First-principles data

Task: estimate the optB88-vdW result for a Ta substitutional on Zr (8-fold site) in Mn5Si3-type Zr5Si3 (substituted fraction x = 1/20).
Answer: N(E) within ~0.4 eV of EF 0.546 states/eV per atom